Simulation summary

δ-WN, substitutional Rh impurity at the W site (RhW), 1 in 18; HSE06 hybrid DFT; ΔE_sub: -0.80 eV
Sr5As3H [P63/mcm], P substituting for As, 1 in 12; vdW-DF3-opt1 (remark: doubtful: it includes the strain energy of another functional's geometry); ΔE_sub: 0.13 eV
Au1 Ba1 Ga1 Zn2 [I4mm], substitutional Hf impurity at the Ba site (HfBa), 1 in 5; MACE-MPA-0 (machine-learned potential); ΔE_sub: 1.76 eV
LaLuSc2O6 [Imm2], Hf substituting for Sc, 1 in 6; PET-OMat-S (machine-learned potential); ΔE_sub: 0.35 eV
1T-TaS2, substitutional Sn impurity at the Ta site (SnTa), 1 in 18; optB88-vdW (remark: doubtful: it includes the strain energy of another functional's geometry); ΔE_sub: 3.13 eV
cubic perovskite BaMoO3 [Pm-3m], substitutional Hf impurity at the Mo site (HfMo), 1 in 8; DFT-LDA (remark: doubtful: it includes the strain energy of another functional's geometry); ΔE_sub: -4.22 eV
ZrIr3B4 [P63/m], C substituting for B (6-fold site), 1 in 16; GGA-PBEsol; ΔE_sub: 2.49 eV
Au2 Sr3 [R-3], substitutional Ga impurity at the Au site (GaAu), 1 in 12; GGA-PBEsol; ΔE_sub: 0.99 eV